Computed values

crystal	case	experimental value	functional	lowest ω_opt(Γ) (< 0 if imaginary) [cm^-1]	ε∞ (isotropic average)	directionally averaged long-wavelength refractive index
scheelite-type strontium molybdate	+1.5% biaxial strain parallel to (100)	unstrained SrMoO4 (I41/a): refractive index = 1.91 (at 589 nm)	DFT (PBEsol)	88.72	3.698	1.923